Computed values

Calculations on one impact of a neutral 4 eV Xe atom on clean Pt(111) (polar angle of incidence 45°, impact parameters of 1.61 Å and 1.20 Å with respect to two first-layer Pt atoms, surface temperature 0 K, depth counted downward from the top host atom) with r2SCAN molecular dynamics (remark: one trajectory, not a mean) yield a depth z of the projectile 136.8 fs into the simulation of -2.13 angstrom, a depth z of the projectile 172.8 fs into the simulation of -2.08 angstrom, a depth z of the projectile 244.8 fs into the simulation of -2.52 angstrom, a depth z of the projectile 316.8 fs into the simulation of -3.23 angstrom, a depth z of the projectile 388.8 fs into the simulation of -3.96 angstrom and a depth z of the projectile 460.8 fs into the simulation of -4.66 angstrom.